Computed values

Compound	System	Functional	Remark	IP [eV]
stannous sulfate	freestanding sheet	DFT-PBEsol	-	8.01
GeBi₂Se₂Te₂	freestanding sheet	PBE0@PBE	doubtful	5.64
Cd2SSe	sheet	HSE06@PBE	doubtful	5.34
HfSTe	freestanding sheet, +1.2% biaxial strain in its plane	DFT-r2SCAN	doubtful	5.06